Calculated properties

InGaZnO4:W (R3m) at a doping concentration of 4.9×10²⁰ cm⁻³ (4% of Ga replaced), crystal with Ga and Zn in separate layers, periodic array of neutral dopants, at the undoped r2SCAN lattice, a competing form, site symmetry m by r2SCAN (remark: not checked against measurements) -> energy relative to the preferred form with site symmetry 3m 0.01 eV, mean nearest-neighbor distance of W 1.978 Å, shortest nearest-neighbor distance of W 1.843 Å, longest nearest-neighbor distance of W 2.021 Å, displacement of W from the lattice site 0.27 Å, magnetic moment per dopant 1.62 μB
4H polytype of SiC (P6₃mc) with titanium substituted for 6.25% of its silicon atoms (3.0×10²¹ dopants per cm³), periodic array of neutral dopants, site beside 4 C (quasi-cubic), at the undoped r2SCAN lattice, a competing form, moved to the site beside 4 C (hexagonal), site symmetry 3m by r2SCAN (remark: not checked against measurements) -> energy relative to the preferred form with site symmetry 3m 0.07 eV, mean nearest-neighbor distance of Ti 1.985 Å, shortest nearest-neighbor distance of Ti 1.981 Å, longest nearest-neighbor distance of Ti 1.996 Å, displacement of Ti from the lattice site 0.02 Å